Calculated properties

[PET-OMat-S (machine-learned potential)] ordered Sr0.75Ca0.25Rh2 (#8), neutral Sr vacancy (VSr) (next to 12 Rh and 4 Sr), 36-site supercell, all Δμ = 0 relative to the elemental phases: energy of formation = 2.4 eV
[r2SCAN+SOC] HfSn3S6Se2 (C2/m), neutral F interstitial, 24-atom cell, from the pure elements (remark: doubtful: it includes the strain energy of another functional's geometry): energy of formation = -2.0 eV
[r²SCAN] CaAlB3O7 (Cmme), neutral Al-on-B antisite (site 2 of 2), 48-atom cell, from the pure elements: energy of formation = 0.3 eV
[MS1] SrGaBi (Pnma), neutral Ga-on-Bi antisite, 24-atom cell, from the pure elements (remark: doubtful: it includes the strain energy of another functional's geometry): energy of formation = 1.2 eV
[BEEF-vdW] NiSrSi2 (#160), neutral H at an interstitial site (H_i), 32-site supercell, all Δμ = 0 relative to the elemental phases (remark: doubtful: it includes the strain energy of another functional's geometry): energy of formation = -0.1 eV
[HSE06] MoW2TaSe8 (#187), neutral Mo-on-W antisite defect (MoW), 36-site supercell, all Δμ = 0 relative to the elemental phases (remark: doubtful: it includes the strain energy of another functional's geometry): energy of formation = -0.4 eV
[SCAN+rVV10] Mo2TaSe2Te4 (#156), neutral Mo-on-Ta antisite defect (MoTa), 36-site supercell, all Δμ = 0 relative to the elemental phases (remark: doubtful: it includes the strain energy of another functional's geometry): energy of formation = 0.6 eV
[PBEsol] In3Ir (#63), neutral In vacancy (VIn) (3-fold site), 24-site supercell, μ_In at the In-rich limit: energy of formation = 1.6 eV
[r2SCAN+SOC] ordered Ga0.5Al0.5Bi (#160), neutral H at an interstitial site (H_i), 28-site supercell, all Δμ = 0 relative to the elemental phases (remark: doubtful: it includes the strain energy of another functional's geometry): energy of formation = 1.3 eV
[MACE-MPA-0 (machine-learned potential)] VMo2WSe8 (#25), neutral W-on-Se antisite defect (W_Se) (next to 2 Mo and 1 V), 24-site supercell, all Δμ = 0 relative to the elemental phases (remark: doubtful: it includes the strain energy of another functional's geometry): energy of formation = 4.2 eV
[r2SCAN+rVV10] RhZnScO4 (#74), neutral Zn vacancy (VZn), 28-site supercell, all Δμ = 0 relative to the elemental phases: energy of formation = 4.6 eV
[LDA] CuGe (P63/mmc), neutral Ge vacancy, 32-atom cell, Ge-rich (remark: doubtful: it includes the strain energy of another functional's geometry): energy of formation = 1.4 eV
[HSE06] C40 niobium digermanide, neutral Ge-on-Nb antisite defect (GeNb), 27-site supercell, μ_Ge at the Ge-rich limit (remark: doubtful: it includes the strain energy of another functional's geometry): energy of formation = 2.9 eV
[AM05] In9La2Ca (#123), neutral In vacancy (VIn) (site 4 of 4), 24-site supercell, all Δμ = 0 relative to the elemental phases (remark: doubtful: it includes the strain energy of another functional's geometry): energy of formation = 1.3 eV
[optPBE-vdW] Ti2ZnSn (P4/mmm), neutral Zn vacancy, 32-atom cell, from the pure elements (remark: doubtful: it includes the strain energy of another functional's geometry): energy of formation = 1.6 eV
[PBEsol] Ag2Cu3NiSn2 (Pm), neutral Ag-on-Cu antisite (site 3 of 3), 32-atom cell, from the pure elements: energy of formation = 0.0 eV
[PBEsol] NbZrNO3 (#4), neutral O vacancy (VO) (next to 2 Nb and 1 Zr), 24-site supercell, all Δμ = 0 relative to the elemental phases: energy of formation = 5.5 eV
[optB88-vdW] Pt9Hf2Sb (#123), neutral Pt vacancy (VPt) (site 2 of 4), 24-site supercell, all Δμ = 0 relative to the elemental phases (remark: doubtful: it includes the strain energy of another functional's geometry): energy of formation = 1.8 eV
[PBEsol] Al9Cu2Ir (#123), neutral Al vacancy (VAl) (site 3 of 4), 48-site supercell, all Δμ = 0 relative to the elemental phases: energy of formation = 0.7 eV
[vdW-DF] Au2Ag7InSn2 (Amm2), neutral Ag vacancy (next to 8 Ag and 4 Au), 36-atom cell, from the pure elements (remark: doubtful: it includes the strain energy of another functional's geometry): energy of formation = 0.5 eV
[LDA] TaHf3S2Se6 (#10), neutral Hf vacancy (VHf) (next to 4 S and 2 Se), 36-site supercell, all Δμ = 0 relative to the elemental phases (remark: doubtful: it includes the strain energy of another functional's geometry): energy of formation = 6.0 eV
[PBEsol] Sn2TeSe6, neutral Se-on-Sn antisite in a sheet, 27-atom cell, from the pure elements: energy of formation = 1.6 eV
[HSE06] SnGe3Si10 (#8), neutral Sn-on-Ge antisite defect (SnGe) (site 2 of 3), 28-site supercell, all Δμ = 0 relative to the elemental phases (remark: doubtful: it includes the strain energy of another functional's geometry): energy of formation = 0.4 eV
[PET-OMAD-S (machine-learned potential)] Sn3TaSe8 (#164), neutral Se-on-Sn antisite defect (SeSn) (site 1 of 2), 36-site supercell, all Δμ = 0 relative to the elemental phases (remark: doubtful: it includes the strain energy of another functional's geometry): energy of formation = 1.4 eV